DFT results

r2SCAN shifted to the HSE06 gap gives ordered ZnSn0.5Ge0.5P2 (No. 82) a computed energy difference ΔE (absorption onset minus band gap) of 0.17 eV, a photon energy hν at the 10 per micron onset of direct absorption of 2.69 eV, a coefficient of direct absorption for 589 nm light of 1.6 per μm and an ideal solar cell efficiency for a 0.5 μm thick absorber with direct absorption only of 19.1 %. r²SCAN predicts that Cu2Pt2La3Ge4 (No. 71) has a Bader partial charge averaged over La sites of 1.55 e, a Bader partial charge averaged over Pt sites of -0.92 e, a Bader partial charge averaged over Cu sites of -0.49 e and a Bader partial charge averaged over Ge sites of -0.46 e. r²SCAN predicts that Al4Ni2ScY (No. 38) has a spectral reflectance R(λ) at 450 nm of 51 %, a spectral reflectance R(λ) at 550 nm of 53 %, a spectral reflectance R(λ) at 633 nm of 56 % and a spectral reflectance R(λ) at 650 nm of 57 %. r2SCAN+rVV10 predicts that Na3Ac2NpTe6 (C2/m) has a volume per atom of 35.2 A^3/atom. r²SCAN gives RhSbTe (Pca21) a main component V_zz of the EFG tensor at Te of 11.2 ×10²¹ V/m² and a (V_xx − V_yy)/V_zz at the Te site of 0.07. r²SCAN gives InBa (No. 65) a main component V_zz of the EFG tensor at Ba of -2.22 ×10²¹ V/m², a (V_xx − V_yy)/V_zz at the Ba site of 0.59, a magnitude of the Ba quadrupole coupling constant of 12.6 MHz, a position of the highest-frequency peak in the barium NQR spectrum of 6.68 MHz, a main component V_zz of the EFG tensor at In of -10.0 ×10²¹ V/m² and a (V_xx − V_yy)/V_zz at the In site of 0.71. r²SCAN gives Ni4Zr2HfGe4 (No. 71) an interband contribution to ε_2 at 3 eV of 14 and an interband contribution to ε_2 at 5 eV of 12. r²SCAN gives Cu3RhSr2Ge4 (No. 115) a main component V_zz of the EFG tensor at Sr of -0.82 ×10²¹ V/m², a (V_xx − V_yy)/V_zz at the Sr site of 0.15, a magnitude of the Sr quadrupole coupling constant of 6.03 MHz and a position of the highest-frequency peak in the strontium NQR spectrum of 1.00 MHz.